In experiments on Al0.5In0.5N (alloy, wurtzite, P63mc), the optical gap is 2.56 eV (film, sputtered on sapphire, degenerate n-type 10^20-10^21 cm-3, Burstein-Moss shifted). We ran DFT (LDA) on the (110) surface of InAlN2 in I-42d (6.6 Å film) and found that its calculated energy gap is 1.04 eV.